Crystal, Symmetry, Case, Theory, Remark, E_strain [meV/atom], Mean in-plane stress (negative in compression) [GPa]
Ta2GeTe, Imm2, -1.5% biaxial strain in the (010) plane, CHGNet 0.3.0 (machine-learned potential), doubtful: it relaxed to a cell whose proportions differ from the given one's by over 8%, 2.681, -0.950